TiPtSi₂ (space group Pmc2₁, #26) by optB86b-vdW (remark: doubtful: it includes the strain energy of another functional's geometry) -> E_form -0.57 eV/atom
1T-SnSe2 (space group P-3m1), neutral Cu interstitial, 27-atom cell, Se-rich by r2SCAN+rVV10 (remark: doubtful: it includes the strain energy of another functional's geometry) -> E_f 0.56 eV
TaV2N3 (space group P-6m2) by LDA -> DOS near E_F (about ±0.4 eV) 0.178 states/eV per atom
Fe₃Sn (space group P6₃/mmc, #194), substitutional Pb impurity at the Sn site (PbSn), Pb doping level: 25% by LDA -> DOS near E_F (about ±0.4 eV) 0.804 states/eV per atom, spin polarization ratio near the Fermi energy -20.90 %, total spin magnetic moment of the cell 26.54 μ_B, max. atomic spin moment m_s 2.251 μ_B